NO(a) → N(a) + O(a) dissociation step on the Ir(100) facet
functional: RPBE//rev-vdW-DF2
remark: not checked against measurements
ΔEr (each adsorbed species calculated separately): -0.39 eV